Computed values

DFT-r2SCAN gives RbGa3O5 [Pna2_1] a self-trapping energy EST of a hole of 0.86 eV and a self-trapped hole level depth of 2.04 eV.
DFT-PBEsol gives Sc3As2Se [Immm] a ρ of 5.10 g/cm3, a signed distance to the hull of all other phases (positive above) of -3 meV per atom and a D(EF) of 0.29 per eV per atom.
HSEsol gives GdBi7In8S24 [Cm] a V/N of 24.8 A^3/atom.
r2SCAN+rVV10 gives the (100) surface of VFeSb [F-43m] a vacuum work function of 3.64 eV.